Simulation summary

SiCl2F3I (Cmce) was studied in rVV10, where its volume equals 22.5 Å³/atom.
Within DFT (r2SCAN), LaGdNi₄Ga₂ (P6̄m2) (remark: without LO-TO splitting) is found to have a highest zone-center phonon frequency of 250 cm-1.
Within DFT-PBEsol, Y₄AuZn (P4/mmm) (+1.2% biaxial strain in the (001) plane) is found to have a volume of 25.6 Å³/atom.
VW₂Se₄Te₂ (P3m1) was studied in PET-OMat-S (machine-learned potential) (remark: doubtful: it includes the strain energy of another functional's geometry), where its formation energy equals -0.43 eV/atom.